Calculated properties

When an In atom (bonded to 5 O; 3.82 Å from the defect) at an O vacancy (charge +2; the missing O was bonded to 2 In and 1 Ga; nearest metals In at 1.9 Å, In at 2.5 Å, Ga at 2.7 Å, Ga at 3.4 Å and In at 3.8 Å) in amorphous InGaZnO4 of low density (4.75 g/cm³) is calculated with LAK on r2SCAN geometries (remark: such values missed their lab check, which had only other elements; a learned potential made the glass), the ¹¹⁵In nuclear quadrupole coupling constant (C_Q) is 71 MHz.
We ran HSE06 on r2SCAN geometries on an H atom (neighbours In at 1.84 Å (which has 4 O), In at 2.03 Å (5 O); nearest O at 2.88 and 2.94 Å) at an O vacancy holding one H (charge +1; as H on metal; the missing O was bonded to 4 In; nearest metals In at 2.0 Å, In at 2.2 Å, In at 2.8 Å, In at 3.0 Å and In at 3.6 Å) in amorphous In-Zn oxide (In:Zn = 5:1) (remark: such values missed their lab check, which had only other elements; a learned potential made the glass) and found that its electric quadrupole coupling constant C_Q of the ²H nucleus is 0.050 MHz and its electric-field-gradient (EFG) asymmetry η is 0.42.
When a mercury dopant on a silicon site (HgSi) in 4H-silicon carbide (in its lowest form at each charge) is calculated with r2SCAN (remark: not checked against measurements), the transition level ε(0/-1) measured from the VBM is 0.89 eV, the rate of change with pressure of E<sub>T</sub> − E<sub>V</sub> for the (0/-1) level is 3 meV/GPa and the d(E<sub>C</sub> − E<sub>T</sub>)/dp, 0/-1 level is -1 meV/GPa.
We ran r2SCAN+rVV10 on the reaction Zr-O + H2 → Zr-H + H-O of one molecule with one Zr-O bond in vitreous ZrO<sub>2</sub> (at one 2.07 Å bond picked for a low transition state, with the attacked Zr bonded to 6 O, and the leaving O to 3 Zr at angles of 126° and 129° to the bond) (remark: a learned potential made the glass) and found that its calculated E<sub>g</sub>(Γ) before the molecule arrives is 4.16 eV and its calculated supercell band gap at Γ with the unreacted molecule nearby is 4.10 eV.
When gaseous Al(iPr-amd)(CH3)2 (10 Pa in 100 Pa of N2, iPr-amd: N,N'-diisopropylacetamidinate) is calculated with unimolecular rate theory on r2SCAN-D4//PBE0-D3(BJ) (remark: the same calculation in ωB97M-V missed its lab check on main-group rates), the log10 of the upper limit to the total single-step unimolecular decomposition rate in s⁻¹ at 100 °C is -18.8, the log10 of the upper limit to the total single-step unimolecular decomposition rate in s⁻¹ at 200 °C is -11.3, the log10 of the upper limit to the total single-step unimolecular decomposition rate in s⁻¹ at 300 °C is -5.9, the log10 of the upper limit to the total single-step unimolecular decomposition rate in s⁻¹ at 400 °C is -2.1 and the lower-limit temperature for total one-step unimolecular decomposition at 0.01 s⁻¹ is 405 °C.
When PH3 adsorbed on fluorinated α-Al2O3(0001), with 15.3 bridging F per nm² (coverage 0.73 per nm², intact) is calculated with RPBE-D3//r2SCAN+rVV10 (remark: not checked against measurements), the adsorbate binding energy E<sub>b</sub> (more negative = stronger binding) is -0.16 eV.
We ran PBEsol on BaTiO<sub>3</sub> (perovskite) ((001) film clamped to the lattice of SrMoO3, space group Cm) (remark: not checked against measurements) and found that its strain energy referenced to the fully relaxed, stress-free cell is 4.2 meV per formula unit, its average biaxial stress (+ tensile, − compressive) is -1.2 GPa and its biaxial strain (positive = tensile) is -0.98 %.
When InP (space group F-43m) doped with Te to 1.2×10²¹ cm⁻³ (6.25% substitution of P) (periodic array of neutral dopants, at the undoped r2SCAN+rVV10 lattice, no spin-orbit coupling) is calculated with TASK on r2SCAN geometries (remark: not checked against measurements), the conduction band edge shift ΔE<sub>c</sub> on doping (lowest split level) is -0.094 eV, the spectral weight carried by the lowest level arising from the conduction-band-edge splitting is 90 %, the doping-induced shift of the second-lowest level of the split conduction band edge is 0.552 eV and the spectral weight of the second-lowest CBM-derived level is 9 %.
When a phosphorus dopant on an oxygen site (PO) in monoclinic hafnium oxide (charge 0, spin 1/2, on the O site with 3 Hf at a mean 2.08 Å, about C1 symmetry, nucleus: O with 3 Hf at 2.06 to 2.17 Å, 2.59 Å from the atom with the most spin) is calculated with DD-PBE0 on HSE06 geometries (remark: this charge is never the stable one; the sign means little, as η is near 1), the ¹⁷O quadrupolar coupling constant C<sub>Q</sub> is 1.27 MHz.
When the reaction Ge2H6(g) → Ge2H5* + H* (dissociative adsorption) at two bonded surface atoms (bare Ge and bare Ge) on otherwise H-covered Ge(110) (1.36 nm² cell) is calculated with r2SCAN+rVV10 (remark: not checked against measurements), the ΔE<sub>ads</sub> before reaction (negative if bound) is -0.45 eV and the energy change on going from the separated reactants to the product is -1.83 eV.
We ran HSE06 on a zinc dopant on a titanium site (ZnTi) in anatase titanium dioxide (in its lowest form at each charge) (remark: not checked against measurements) and found that its lowest eigenvalue of the elastic dipole tensor in charge state -2, with the Fermi level at the VBM (positive for lattice expansion) is 3.9 eV, its intermediate principal value of the elastic dipole tensor (positive = expansive) for charge state -2, Fermi level at the VBM is 10.1 eV and its largest elastic dipole eigenvalue at charge -2, Fermi energy at the valence-band maximum (positive if the lattice expands) is 10.1 eV.
We ran transition-state theory on rev-vdW-DF2//r2SCAN+rVV10 on the reaction [C2H3O2]* + Ta(NMe2)5 → NMe2* + [C2H3O2]Ta(NMe2)4 (Ta(NMe2)5 = pentakis(dimethylamido)tantalum) at a full inhibitor layer of acetic acid (bound by AcOH + OH* → C2H3O2* + H2O; 3.4 per nm²) on amorphous SiO<sub>2</sub> film surface with an areal OH density of 4.1/nm² (1.45 nm² cell, gas at 10 Pa) (remark: not checked against measurements; from a constrained structure, not a true saddle; one patch of a glass that a learned potential made; the slab has a lower form; with estimated vibrations) and found that its log10 of the net rate per site in s⁻¹ at 150 °C, ignoring competing reactions is -27.0, its log10 of the net rate per site in s⁻¹ at 250 °C, ignoring competing reactions is -22.8 and its log10 of the net rate per site in s⁻¹ at 350 °C, ignoring competing reactions is -19.9.
When the reaction SiI3N(CH3)2* → SiI2N(CH3)2* + I* on Si-terminated hexagonal MoSi2(10-11) is calculated with harmonic transition-state theory on optB88-vdW//rev-vdW-DF2 (remark: the same calculation in rev-vdW-DF2 missed its lab check on barriers; the surface itself rearranges), the log10 of the rate constant of the forward reaction in s⁻¹ at 200 °C is 10.2, the log10 of the rate constant of the forward reaction in s⁻¹ at 300 °C is 10.7, the log10 of the rate constant of the forward reaction in s⁻¹ at 400 °C is 11.0, the common logarithm of the rate constant of the back reaction in s⁻¹ per site, at 300 °C and unit coverages is -0.6 and the log10 of the reaction probability per gas-surface collision at 300 °C is -0.1.
We ran scalar-relativistic Hartree-Fock on a two-atom system of uncharged N and Br in free space (lowest electronic state found, relative to the separate atoms) (remark: not checked against measurements) and found that its interatomic potential at 1.5 Å is 1.485 eV and its interatomic potential at 1.6 Å is 0.433 eV.
When a Zn atom (bonded to 4 O; 3.56 Å from the defect) at an O vacancy (charge +2; the missing O was bonded to 1 In and 3 Zn; nearest metals In at 2.1 Å, Zn at 2.3 Å, Zn at 2.7 Å, Zn at 3.1 Å and Zn at 3.2 Å) in amorphous indium-zinc oxide (1:3 In:Zn) is calculated with HSE06 on r2SCAN geometries (remark: such values missed their lab check; a learned potential made the glass), the ⁶⁷Zn NQCC (C_Q) is 11.1 MHz.
We ran r2SCAN+rVV10 on the reaction Si-H + HCl → Si-Cl + H2 of one molecule with one Si-H bond in a-SiC:H with 42 at.% H (modeled as Si<sub>40</sub>C<sub>44</sub>H<sub>60</sub>) (at one 1.51 Å bond picked as typical, with the attacked Si bonded to 1 H and 3 C, and the leaving H to 1 Si) (remark: the glass is a bond-switching model) and found that its ZPVE contribution to the reactant-complex energy (w.r.t. the infinitely separated molecule and glass) is 0.04 eV, its change in zero-point energy from the isolated gas molecule and empty glass to the transition state is 0.04 eV and its ΔZPE of reaction (free gas + empty glass → reacted glass + gas-phase by-product) is -0.10 eV.